Computed values

* bare Mo(110), Cl atom (bonded to Si) of intact adsorbed Si(nPr)Cl3, coverage 0.89 per nm²: PBEsol ΔSCF on r²SCAN+rVV10 geometries (remark: not checked against measurements; at best metastable, as a reacted form is lower; the hole is probably overscreened in this small cell; a charge-transfer final state, so the main line may lie higher) core-level Cl 2p3/2 binding-energy shift (relative to Cl bonded to Si in gaseous Si(nPr)Cl3, after adding the adsorbate-free surface's work function) -0.76 eV
* (101) surface of α-cristobalite SiO2 with a single-silanol density of 4.9 nm⁻², Cl atom (in Cl4HOSi2; bonded to Si; one of 4 alike) of the adsorbed product of the step O-Si(SiCl3)Cl2* + H2O → O-Si(SiCl3)Cl(OH)* + HCl (earlier: Si2Cl6 binds at O-H and loses Cl as HCl; SiCl3 = trichlorosilyl), coverage 0.61 per nm²: r²SCAN ΔSCF on r²SCAN+rVV10 geometries (remark: not checked against measurements; the product may have lower forms) Cl 2p3/2 core-level shift (CLS) from the line of Cl bound to Si in gas-phase Si2Cl6 -0.37 eV, Cl 2p3/2 CLS in the initial-state approximation, relative to Cl bonded to Si in isolated Si2Cl6 molecules 0.05 eV, final-state term of ΔBE(Cl 2p3/2) vs. gas-phase Si2Cl6 (reference Cl bonded to Si) -0.42 eV
* Si(100)-p(2×2) (clean, buckled dimers), Cl atom (bonded to Al, and to Si of the surface) of intact adsorbed AlMe2Cl, coverage 0.85 per nm²: HSE06 ΔSCF on r²SCAN+rVV10 geometries (remark: not checked against measurements; partly dissociated, with a bond stretched by over 18%; at best metastable, as a reacted form is lower) core-level Cl 2p3/2 binding-energy shift (relative to Cl bonded to Al in gaseous AlMe2Cl) -0.79 eV
* Ir(111)-(2×2)-O (θ = 1/4, fcc sites), Cl atom (in Cl3Si; bonded to Si; one of 2 alike) of reacted SiCl4 (split into Cl3Si (on Ir and O) and Cl (on Ir)), coverage 0.98 per nm²: r²SCAN ΔSCF on r²SCAN+rVV10 geometries (remark: not checked against measurements; other products may be lower) ΔBE(Cl 2p3/2) vs. Cl bonded to Si in SiCl4(g) (adsorbate-free surface work function Φ added) -1.66 eV, Cl 2p3/2 CLS in the initial-state approximation, relative to Cl bonded to Si in gas-phase SiCl4, after addition of the adsorbate-free slab's work function 0.12 eV, final-state effect on the Cl 2p3/2 core-electron binding energy shift from Cl bonded to Si in gaseous SiCl4, with energy scales aligned by adding the adsorbate-free surface's work function -1.78 eV
* pristine cobalt (0001) substrate, Cl atom (bonded to Mo, and to 2 Co of the surface) of intact adsorbed MoO2Cl2, coverage 1.19 per nm²: r²SCAN ΔSCF on r²SCAN+rVV10 geometries (remark: not checked against measurements; partly dissociated, with a bond stretched by over 18%; at best metastable, as a reacted form is lower) ΔBE(Cl 2p3/2) vs. Cl bonded to Mo in MoO2Cl2(g) (adsorbate-free surface work function Φ added) -2.83 eV, Cl 2p3/2 CLS in the initial-state approximation, relative to Cl bonded to Mo in gas-phase MoO2Cl2, after addition of the adsorbate-free slab's work function 0.14 eV, final-state effect on the Cl 2p3/2 core-electron binding energy shift from Cl bonded to Mo in gaseous MoO2Cl2, with energy scales aligned by adding the adsorbate-free surface's work function -2.97 eV
* θ-TaN(0001), with a full layer of NH in the places of the next N, Cl atom (in Cl3Hf; bonded to Hf; accepting an H bond from N; one of 3 alike) of the adsorbed product of the step N-H* + HfCl4 → N-HfCl3* + HCl, coverage 1.12 per nm²: RPBE ΔSCF on r²SCAN+rVV10 geometries (remark: not checked against measurements; an idealized termination; the slab is probably too thin, so it may be 0.4 eV off; the product may have lower forms) ΔBE(Cl 2p3/2) vs. Cl bonded to Hf in HfCl4(g) (adsorbate-free surface work function Φ added) -5.21 eV
* bare Rh(111), Cl atom (bonded to 3 Rh of the surface) of reacted AlCl3 (split into AlCl2 (on Rh) and Cl (on Rh)), coverage 1.01 per nm²: RPBE ΔSCF on r²SCAN+rVV10 geometries (remark: not checked against measurements; other products may be lower) ΔBE(Cl 2p3/2) vs. Cl bonded to Al in AlCl3(g) (adsorbate-free surface work function Φ added) -2.56 eV
* β-Si3N4(0001) with 6.0 NH2 and 6.0 NH per nm², Cl atom (in Cl2Si; bonded to Si; one of 2 alike) of reacted SiCl2 (turned into Cl2H2NSi (with NH2 from the slab, on Si)), coverage 0.67 per nm²: r²SCAN ΔSCF on r²SCAN+rVV10 geometries (remark: not checked against measurements; other products may be lower) Cl 2p3/2 core-level shift (CLS) from the line of Cl bound to Si in gas-phase SiCl2 -2.65 eV, Cl 2p3/2 CLS in the initial-state approximation, relative to Cl bonded to Si in isolated SiCl2 molecules -1.48 eV, final-state term of ΔBE(Cl 2p3/2) vs. gas-phase SiCl2 (reference Cl bonded to Si) -1.17 eV
* bare W(110), Cl atom (bonded to Si, and to W of the surface) of intact adsorbed SiMe3Cl, coverage 0.88 per nm²: RPBE ΔSCF on r²SCAN+rVV10 geometries (remark: not checked against measurements; at best metastable, as a reacted form is lower) core-level Cl 2p3/2 binding-energy shift (relative to Cl bonded to Si in gaseous SiMe3Cl, after adding the adsorbate-free surface's work function) -0.63 eV
* AlN(10-10) (clean surface), Cl atom (bonded to Si, and to Al of the surface; one of 2 alike) of intact adsorbed SiH2Cl2, coverage 1.08 per nm²: r²SCAN ΔSCF on r²SCAN+rVV10 geometries (remark: not checked against measurements; at best metastable, as a reacted form is lower) Cl 2p3/2 core-level shift (CLS) from the line of Cl bound to Si in gas-phase SiH2Cl2 0.05 eV, Cl 2p3/2 CLS in the initial-state approximation, relative to Cl bonded to Si in isolated SiH2Cl2 molecules 1.63 eV, final-state term of ΔBE(Cl 2p3/2) vs. gas-phase SiH2Cl2 (reference Cl bonded to Si) -1.58 eV
* amorphous InGaZnO4 surface with OH at an areal density of 6.9 nm⁻², Cl atom (bonded to Hf; accepting an H bond from O; Cl-Hf 2.54 Å; one of 3 alike) of intact adsorbed HfCl4, coverage 0.86 per nm²: PBEsol ΔSCF on r²SCAN+rVV10 geometries (remark: not checked against measurements; one small patch, and a learned potential made the glass; the surface is metastable, as it has a lower form; a bond of the surface opens) Cl 2p3/2 core-level shift (CLS) from the line of Cl bound to Hf in gas-phase HfCl4 -3.40 eV
* clean α-Al2O3(0001) surface, Cl atom (bonded to Al of the surface) of reacted SiMeCl3 (split into CH3Cl2Si (on Al and O) and Cl (on Al)), coverage 0.73 per nm²: PBEsol ΔSCF on r²SCAN+rVV10 geometries (remark: not checked against measurements; other products may be lower) core-level Cl 2p3/2 binding-energy shift (relative to Cl bonded to Si in gaseous SiMeCl3) -3.17 eV
* Ru(0001)-(2×2) with 0.25 ML of O in hcp sites, Cl atom (in Cl4Si2; bonded to Si; one of 2 alike) of reacted Si2Cl6 (split into Cl4Si2 (on O and Ru) and 2 × Cl (on Ru)), coverage 0.99 per nm²: PBEsol ΔSCF on r²SCAN+rVV10 geometries (remark: not checked against measurements; other products may be lower) ΔBE(Cl 2p3/2) vs. Cl bonded to Si in Si2Cl6(g) (adsorbate-free surface work function Φ added) -2.36 eV
* bare monoclinic HfO2(-111), Cl atom (bonded to Si, and to Hf of the surface; one of 2 alike) of intact adsorbed SiCl4, coverage 0.76 per nm²: PBEsol ΔSCF on r²SCAN+rVV10 geometries (remark: not checked against measurements; at best metastable, as a reacted form is lower) Cl 2p3/2 core-level shift (CLS) from the line of Cl bound to Si in gas-phase SiCl4 -2.27 eV
* RuAl(110) (clean surface), Cl atom (bonded to S, and to Ru of the surface) of intact adsorbed SOCl2, coverage 1.00 per nm²: PBEsol ΔSCF on r²SCAN+rVV10 geometries (remark: not checked against measurements; partly dissociated, with a bond stretched by over 18%; at best metastable, as a reacted form is lower) ΔBE(Cl 2p3/2) vs. Cl bonded to S in SOCl2(g) (adsorbate-free surface work function Φ added) -3.49 eV
* clean Si-Co-Si trilayer-terminated CoSi2(111), Cl atom (bonded to Ta, and to Si of the surface; one of 2 alike) of intact adsorbed TaCl5, coverage 0.91 per nm²: r²SCAN ΔSCF on r²SCAN+rVV10 geometries (remark: not checked against measurements; at best metastable, as a reacted form is lower) ΔE_B(Cl 2p3/2) vs. TaCl5(g) (Cl bound to Ta, 2.32 Å from its heavy neighbor) after adding the work function Φ of the adsorbate-free surface -1.32 eV, initial-state part of the Cl 2p3/2 shift (relative to Cl bonded to Ta in gaseous TaCl5, 2.32 Å from its heavy neighbour, after adding the adsorbate-free surface's work function) 1.02 eV, final-state (screening) part of the Cl 2p3/2 shift (relative to Cl bonded to Ta in gaseous TaCl5, 2.32 Å from its heavy neighbour, after adding the adsorbate-free surface's work function) -2.34 eV